DFT results

With r2SCAN, we obtain for Ni substituting for Pd in MgPtPd2 [P4/mmm] (1 in 16) a density of states within about 0.4 eV of the Fermi energy of 0.748 states/eV per atom, a near-EF spin polarization of -8.90 %, a total spin magnetic moment of the cell of 2.949 μB and a largest on-site spin moment of 1.014 μB. With TASK, we obtain for the Te_Se defect (3-fold site) in orthorhombic ScSe5 [Cmcm] (1 in every 30 substituted) (remark: doubtful) a density of states within about 0.4 eV of the Fermi energy of 0.282 states/eV per atom.